Calculated properties

r2SCAN meta-GGA gives Ba₂Zn₃ (Cmce) a real relative permittivity (n² − k²) at 633 nm of -3.8 and an imaginary part of the relative permittivity at 633 nm of 15.